Computed values

RuPd2Si4 in R-3m
functional: r²SCAN
theoretical density: 6.542 g/cm^3
mean NN distance: 2.443 Å
cell parameter a: 3.704 Å
c: 27.31 Å
avg. NN distance at the Pd site (8 neighbors): 2.558 Å

Ta4WMo3 in C2/m
functional: r²SCAN
theoretical density: 14.85 g/cm^3
mean NN distance: 2.782 Å
cell parameter a: 9.119 Å
b-axis length: 6.445 Å
c: 10.18 Å
β angle of the conventional unit cell: 116.6 degrees

W2Nb2C3 in C2/m, no. 12
functional: r²SCAN
theoretical density: 11.78 g/cm^3
mean NN distance: 2.132 Å
cell parameter a: 10.33 Å
b-axis length: 3.094 Å
c: 5.293 Å
β angle of the conventional unit cell: 100.7 degrees

TaMoCo8Al2 in P3m1
functional: GGA-PBEsol
theoretical density: 9.515 g/cm^3
mean NN distance: 2.407 Å
cell parameter a: 4.640 Å
c: 7.509 Å
avg. NN distance at the Ta site (16 neighbors): 2.760 Å

Mg4GeTeSe4 in I4/m, no. 87
functional: r²SCAN
theoretical density: 4.633 g/cm^3
mean NN distance: 2.700 Å
cell parameter a: 8.831 Å
c: 5.638 Å
avg. NN distance at the Mg site (6 neighbors): 2.795 Å

Mg2HgZnS4 in Cm, no. 8
functional: HSE
theoretical density: 4.051 g/cm^3
mean NN distance: 2.412 Å
cell parameter a: 13.22 Å
b-axis length: 4.001 Å
c: 6.968 Å
β angle of the conventional unit cell: 99.94 degrees

La2AsSe in P4/mmm, no. 123
functional: r²SCAN
theoretical density: 6.166 g/cm^3
mean NN distance: 3.071 Å

Sc2PAs in P63/mmc, no. 194
functional: r²SCAN
theoretical density: 4.079 g/cm^3
mean NN distance: 2.688 Å
cell parameter a: 3.804 Å
c: 12.72 Å
avg. NN distance at the As site (6 neighbors): 2.762 Å

ScAl3P4S12Se4 in P1
functional: r²SCAN
theoretical density: 2.732 g/cm^3
mean NN distance: 2.118 Å
cell parameter a: 8.504 Å
b-axis length: 8.554 Å
c: 9.916 Å
avg. NN distance at the Sc site (4 neighbors): 2.542 Å

HoGa2 in Fd-3m, no. 227
functional: GGA-PBEsol
theoretical density: 9.005 g/cm^3
mean NN distance: 2.863 Å
cell parameter a: 7.658 Å
avg. NN distance at the Ga site (6 neighbors): 2.707 Å

AuSe in C2/c, no. 15
functional: r²SCAN
theoretical density: 10.04 g/cm^3
mean NN distance: 2.489 Å
cell parameter a: 6.170 Å
b-axis length: 4.769 Å
c: 6.591 Å
β angle of the conventional unit cell: 109.7 degrees

Mg2TiSiN4 in Pmc21, no. 26
functional: HSE
theoretical density: 3.310 g/cm^3
mean NN distance: 1.859 Å
cell parameter a: 6.396 Å
b-axis length: 5.703 Å
c: 4.967 Å